Computed values

compound & space group & case & functional & remark & result \\
\hline
rhombohedral yttrium(III) iodide (YI$_{3}$) & R$\bar{3}$ & - & r2SCAN's harmonic phonons & - & zero-point shift of the gap at a fixed lattice, with r2SCAN's phonons -142 meV; shift of the gap at 300 K at a fixed lattice, with r2SCAN's phonons -355 meV \\
monoclinic Al$_{2}$YNdO$_{6}$ & P2$_{1}$/m & - & r2SCAN & - & static dielectric constant 19.0 \\
orthorhombic Y$_{5}$Ge$_{4}$ & Cmce & - & r2SCAN & - & density 5.57 g/cm³; energy above competing phases 10 meV/atom; cohesive energy 5.01 eV/atom; states at Fermi level 0.43 per eV per atom \\
Rb2CaHgF6 & P21/m & - & r2SCAN & - & bulk modulus 54 GPa \\
Ga8BiAs7 & F-43m & - & r2SCAN+rVV10 & - & density 5.70 g/cm³; energy above competing phases 37 meV/atom; cohesive energy 3.36 eV/atom \\
tetragonal InAcLi$_{2}$Se$_{4}$ & I$\bar{4}$2m & - & r2SCAN & - & electronic permittivity by r2SCAN 6.12 \\
RbIn9As8Te2 & R3m & - & HSE06 & - & calculated band gap 0.00 eV \\
monoclinic Mn$_{16}$BeSr$_{7}$F$_{48}$ & Cm & - & HSE06 & the magnetic order is undecided & largest atomic moment 4.26 μB \\
tetragonal Zr$_{3}$Si$_{2}$ & P4/mbm & (3 1 0) surface plane & r2SCAN & - & surface energy 2.14 J/m2 \\
orthorhombic FeHfSi$_{2}$ & Pbam & (1 0 0) surface plane & r2SCAN & - & work function 3.93 eV \\
tetragonal ZrCr$_{4}$N$_{5}$ & I4/m & - & r2SCAN & - & magnetic moment 0.00 μB/atom \\
Cr2NbO3 & P4/mmm & - & r2SCAN & - & density 6.19 g/cm³; energy above competing phases 209 meV/atom; cohesive energy 5.54 eV/atom; states at Fermi level 0.31 per eV per atom \\